Calculated properties

InGaZnO4 quenched into the amorphous state at 270 K ps⁻¹, In atom (with a share of the trapped electrons; neighbours O at 2.09, 2.27, 2.28 and 2.39 Å; nearest metal Zn at 2.77 Å; 1.59 Å from the defect) at an O vacancy (charge 0; the missing O was bonded to 1 In, 1 Ga and 2 Zn; nearest metals In at 1.6 Å, Zn at 1.8 Å, Ga at 2.3 Å, Zn at 2.8 Å and Ga at 3.4 Å) / r²SCAN (remark: a learned potential made the glass) / change in atomic-sphere s occupancy Δns (same atom, with the defect minus without) 0.17